{"compound": "Ge4Se3S", "space_group": "P-1", "system": "Nb on Ge's site, an ordered alloy, on the 2i site with 1 S + 2 Se neighbours at a mean 2.53 Å", "method": "DD-RSH-CAM", "minimum Nb–S interatomic distance in charge state -1 [Å]": 2.53, "distance of the Nb atom from the lattice site, charge -1 [Å]": 0.77}